Crystal, Space group, Functional, Result, measured
TlGa(SO4)2, P321, DFT-r2SCAN, enthalpy of formation -1.53 eV atom⁻¹, -
BiNa3O6Zn2, C2/m, DFT-HSE06, "computed smallest direct band-gap energy Eg,dir 3.04 eV; mass density 6.01 g/cc", -
AsInK3Sb, Pmc21, DFT-r2SCAN, V/N 32.5 A^3/atom, -
HNi2, Pn-3m, DFT-r2SCAN, enthalpy of formation 0.11 eV atom⁻¹, "NiH0.5 (alloy): formation enthalpy = -2.2 kJ/mol (298 K, calorimetry)"
F12Hg6OSb2, P1, DFT-r2SCAN, V/N 18.9 A^3/atom, -
Tl3SbO3, P63, DFT-r2SCAN, enthalpy of formation -0.94 eV atom⁻¹, -
BiI3, C2/m, r2SCAN+D4, average electron effective mass 0.53 m_e, -
Cd2PtTe2Br4, R-3m, vdW-DF3-opt2, magnetization M 0.00 μB/atom, -